Computed values

LDA predicts that ScRhCuAl (F-43m) has a density of states N(E) averaged over approximately E_F ± 0.2 eV of 0.571 states/eV per atom and an average electron speed at the Fermi level of 5.287 10⁵ m/s.

GGA-PBEsol gives MgLaRhGe2 (I-4m2) a density of states N(E) averaged over approximately E_F ± 0.2 eV of 0.434 states/eV per atom, a Voigt–Reuss–Hill shear modulus of 55.99 GPa, an isotropic Young's modulus in the Voigt–Reuss–Hill (VRH) scheme of 142.1 GPa, a single-crystal elastic constant C11 of 153.0 GPa, a single-crystal elastic constant C12 of 77.69 GPa and a single-crystal elastic constant C13 of 71.18 GPa.

r²SCAN gives Pd2Ni(110) (Immm) (10.8 Å film) a density of states N(E) averaged over approximately E_F ± 0.2 eV of 0.793 states/eV per atom, a spin polarisation near the Fermi level of -65.57 % and a highest spin moment of any atom of 1.195 μ_B.

r²SCAN predicts that YScNi2Zn(010) (Imm2) (10.4 Å film) has a density of states N(E) averaged over approximately E_F ± 0.2 eV of 0.835 states/eV per atom.

LDA (VWN) predicts that a sheet of Nb3Te2 (I4/mmm) (2 layers) has a density of states N(E) averaged over approximately E_F ± 0.2 eV of 0.498 states/eV per atom.

HISS predicts that Ba8Ca (I4/mmm) has a density of states N(E) averaged over approximately E_F ± 0.2 eV of 1.138 states/eV per atom.

EV93 gives a (110) film of Sr2Cu (about 8 Å thick) a density of states N(E) averaged over approximately E_F ± 0.2 eV of 1.026 states/eV per atom.

r²SCAN+SOC gives Y2HfP3(001) (I4/mmm) (16.3 Å film) a density of states N(E) averaged over approximately E_F ± 0.2 eV of 0.283 states/eV per atom.

r²SCAN predicts that the (100) surface of CaCu9Cd2 (P4/mbm) (12.4 Å film) has a density of states N(E) averaged over approximately E_F ± 0.2 eV of 0.298 states/eV per atom.

GGA-PBEsol gives YRhAu2(100) (I-4m2) (8.3 Å film) a density of states N(E) averaged over approximately E_F ± 0.2 eV of 0.400 states/eV per atom.

r²SCAN gives V2MnRu3 (P4/mmm) (remark: not the ground state) a density of states N(E) averaged over approximately E_F ± 0.2 eV of 0.593 states/eV per atom, a spin polarisation near the Fermi level of 21.65 %, a Voigt–Reuss–Hill shear modulus of 109.2 GPa, an isotropic Young's modulus in the Voigt–Reuss–Hill (VRH) scheme of 281.2 GPa, a single-crystal elastic constant C11 of 385.4 GPa and a single-crystal elastic constant C12 of 179.9 GPa.

r²SCAN predicts that RuPd5GeSi2(110) (Amm2) (6.9 Å film) has a density of states N(E) averaged over approximately E_F ± 0.2 eV of 0.461 states/eV per atom.

r²SCAN gives a (110) film of AuAg8 (about 12 Å thick ({100} on the underlying cubic axes), with Cu for the outermost Ag) a density of states N(E) averaged over approximately E_F ± 0.2 eV of 0.298 states/eV per atom.

HSE03 predicts that the (110) surface of Zr2NbBi (P4/mmm) (10.4 Å film) has a density of states N(E) averaged over approximately E_F ± 0.2 eV of 0.681 states/eV per atom.

r²SCAN predicts that Ir8Rh2Co(001) (C2/m) (11.6 Å film) has a density of states N(E) averaged over approximately E_F ± 0.2 eV of 1.125 states/eV per atom, a spin polarisation near the Fermi level of -7.44 % and a highest spin moment of any atom of 2.055 μ_B.

GGA-PBEsol predicts that a (100) film of SrB2C2 (about 8 Å thick ({110} on the underlying tetragonal axes), with P for the outermost B) has a density of states N(E) averaged over approximately E_F ± 0.2 eV of 0.195 states/eV per atom.

r²SCAN gives Au5Zn4Ge(110) (P4/mmm) (9.1 Å film) (remark: doubtful) a density of states N(E) averaged over approximately E_F ± 0.2 eV of 0.257 states/eV per atom.

r²SCAN+SOC gives LaYAgCu(110) (F-43m) (12.7 Å film) a density of states N(E) averaged over approximately E_F ± 0.2 eV of 0.847 states/eV per atom.

r²SCAN-L gives the (10-10) surface of Zr2Ga (P63/mmc) (16.7 Å film) a density of states N(E) averaged over approximately E_F ± 0.2 eV of 1.203 states/eV per atom.

WC gives Cu4As (I4/m) a density of states N(E) averaged over approximately E_F ± 0.2 eV of 0.299 states/eV per atom.

GGA-PBEsol gives Ta3W2C5(010) (Immm) (4.4 Å film) a density of states N(E) averaged over approximately E_F ± 0.2 eV of 0.569 states/eV per atom.

r²SCAN+SOC predicts that LaYAgZn(110) (F-43m) (7.7 Å film) has a density of states N(E) averaged over approximately E_F ± 0.2 eV of 1.006 states/eV per atom.

r²SCAN gives Cu3In(100) (I4/mmm) (3.8 Å film) a density of states N(E) averaged over approximately E_F ± 0.2 eV of 0.416 states/eV per atom.

GGA-PBEsol gives Ni6Zn2Ge (P-62m) a density of states N(E) averaged over approximately E_F ± 0.2 eV of 0.748 states/eV per atom, a Voigt–Reuss–Hill shear modulus of 67.13 GPa, an isotropic Young's modulus in the Voigt–Reuss–Hill (VRH) scheme of 180.2 GPa, a single-crystal elastic constant C11 of 302.1 GPa, a single-crystal elastic constant C12 of 168.1 GPa and a single-crystal elastic constant C13 of 124.3 GPa.